DFT results

formula & space group & method & result \\
\hline
HfTiAg$_{2}$ & P4mm & r2SCAN & average Bader charge of Hf 0.62 e; average Bader charge of Ti 0.88 e; average Bader charge of Ag -0.75 e \\
Cs2CuCrS4 & C2/c & r2SCAN+rVV10 & average Bader charge of Cs 0.83 e; average Bader charge of Cu 0.54 e; average Bader charge of Cr 1.34 e; average Bader charge of S -0.88 e \\
Dy2Co7B3 & P6/mmm & r2SCAN & average Bader charge of Dy 1.52 e; average Bader charge of Co -0.22 e; average Bader charge of B -0.49 e \\
Ca$_{6}$MgIn & I4/mmm & r2SCAN & average Bader charge of Ca 0.70 e; average Bader charge of Mg -1.66 e; average Bader charge of In -2.57 e \\
MgIn$_{2}$TiO$_{6}$ & R3 & r2SCAN & average Bader charge of Mg 1.76 e; average Bader charge of In 1.96 e; average Bader charge of Ti 2.35 e; average Bader charge of O -1.34 e \\
La$_{2}$Ru & P4$_{2}$/mnm & r2SCAN & average Bader charge of La 0.99 e; average Bader charge of Ru -1.97 e \\
V$_{5}$WAl$_{2}$ & Pbam & r2SCAN & average Bader charge of V 0.28 e; average Bader charge of W -1.50 e; average Bader charge of Al 0.04 e \\
Ca$_{3}$Zn$_{2}$Ga$_{4}$ & C2/m & r2SCAN & average Bader charge of Ca 1.37 e; average Bader charge of Zn -0.46 e; average Bader charge of Ga -0.80 e \\
Zr2SeS3 & Pmn21 & r2SCAN+rVV10 & average Bader charge of Zr 2.15 e; average Bader charge of Se -0.99 e; average Bader charge of S -1.11 e \\
Na3VO2S2 & Pbca & r2SCAN & average Bader charge of Na 0.88 e; average Bader charge of V 1.97 e; average Bader charge of O -1.12 e; average Bader charge of S -1.18 e \\
BaCuIn4 & Pmma & r2SCAN & average Bader charge of Ba 1.21 e; average Bader charge of Cu -0.46 e; average Bader charge of In -0.19 e \\
NaInSnF$_{6}$ & P4$_{2}$nm & r2SCAN & average Bader charge of Na 0.91 e; average Bader charge of In 2.19 e; average Bader charge of Sn 1.69 e; average Bader charge of F -0.80 e \\
BaMgGa & Pnma & r2SCAN & average Bader charge of Ba 1.06 e; average Bader charge of Mg 1.15 e; average Bader charge of Ga -2.21 e \\
Ag$_{2}$Au$_{2}$Ge & C2/m & r2SCAN & average Bader charge of Ag 0.17 e; average Bader charge of Au -0.33 e; average Bader charge of Ge 0.33 e \\
tetragonal AgTe$_2$Tm & - & r2SCAN+rVV10 & average Bader charge of Ag 0.12 e; average Bader charge of Tm 1.79 e; average Bader charge of Te -0.96 e \\
Au4AtCl3 & Cmm2 & r2SCAN+rVV10 & average Bader charge of Au 0.23 e; average Bader charge of At 0.13 e; average Bader charge of Cl -0.35 e \\
Rh$_{2}$TiIn & I4/mmm & r2SCAN & average Bader charge of Rh -0.98 e; average Bader charge of Ti 1.51 e; average Bader charge of In 0.46 e \\
Ra$_{2}$Cu$_{2}$NpS$_{5}$ & C2/m & r2SCAN & average Bader charge of Ra 1.52 e; average Bader charge of Cu 0.47 e; average Bader charge of Np 1.97 e; average Bader charge of S -1.19 e \\
hollandite KIr4O8 & C2/m & r2SCAN & average Bader charge of K 0.88 e; average Bader charge of Ir 1.70 e; average Bader charge of O -0.96 e \\
Sc$_{6}$ZrAl & Cmmm & r2SCAN & average Bader charge of Sc 0.84 e; average Bader charge of Zr -2.34 e; average Bader charge of Al -2.33 e \\
C$_{16}$H$_{22}$ORu & P$\bar{1}$ & r2SCAN+rVV10 & average Bader charge of Ru 0.80 e; average Bader charge of H 0.02 e; average Bader charge of C 0.00 e; average Bader charge of O -1.22 e \\
MnAu$_{2}$Zn$_{8}$ & Immm & r2SCAN & average Bader charge of Mn 0.48 e; average Bader charge of Au -0.99 e; average Bader charge of Zn 0.19 e \\
Hf2WPd & P4/mmm & r2SCAN & average Bader charge of Hf 1.34 e; average Bader charge of W -1.32 e; average Bader charge of Pd -1.36 e \\
Co$_{2}$Fe$_{3}$V(PO$_{4}$)$_{6}$ & P1 & r2SCAN+U & average Bader charge of Co 1.52 e; average Bader charge of Fe 2.07 e; average Bader charge of V 2.46 e; average Bader charge of P 3.90 e; average Bader charge of O -1.46 e \\